Task: estimate the LAK result for YScGaAlN4 [P2/m] (remark: doubtful: it includes the strain energy of another functional's geometry).
Answer: energy of mixing from YSc2AlN4 and YGa2AlN4 in the P2/m structure 48.28 meV/atom